Computed values

Mo2RhTi3 [P4/mmm, tetragonal] / r2SCAN meta-GGA / electronic density of states near the Fermi level (within about 0.2 eV) 0.998 states/eV per atom
Al3PtY2 [R-3m, rhombohedral] / HSEsol / electronic density of states near the Fermi level (within about 0.2 eV) 0.485 states/eV per atom
C3Si2Ta [P3m1, trigonal], in the TiSi2C3 lattice / MS2 / electronic density of states near the Fermi level (within about 0.2 eV) 0.371 states/eV per atom
Ga2MgSrZn2 [P-3m1, trigonal] / DFT (PBEsol) / electronic density of states near the Fermi level (within about 0.2 eV) 0.374 states/eV per atom / isotropic shear modulus μ (Hill approximation) 31.56 GPa / Young's modulus (Voigt–Reuss–Hill average) 79.30 GPa / C11 121.8 GPa / C12 39.98 GPa / C13 25.97 GPa